crystal  symmetry  system  method  plasma frequency ω_p (r²SCAN, with any spin-orbit correction) [eV]
Hf3ZrC4  Pm-3m  spin-orbit: if heavy  the bands' velocities (r2SCAN, with PBEsol's spin-orbit correction)  3.18